Simulation summary

otherwise H-covered 3C-SiC(001)-2×1, reaction H(g) + CH3* → CH2* + H2(g) (abstraction by a radical) at a surface Si atom, co-adsorbed H on an adjacent Si, slab supercell with 1.52 nm² surface area per side by r²SCAN+rVV10 → zero-point vibrational energy (ZPVE) correction to the TS energy, relative to the separated reactants -0.06 eV, zero-point energy correction to the reaction energy from the separated reactants to the separated products -0.09 eV